When the reaction Al(acac)I2* → Al(acac)I* + I* on Al-terminated NiAl(100) (acac: acetylacetonate) is calculated with rev-vdW-DF2 (remark: the barrier may be too low, as DFT didn't follow the whole path), the Al-I distance in the transition state (breaking bond) is 3.25 Å, the magnitude of the transition state's imaginary frequency (rigid slab) is 20 cm-1, the net Bader charge on the adsorbate in the transition state is -2.00 e and the zero-point correction to the forward barrier is 0.01 eV.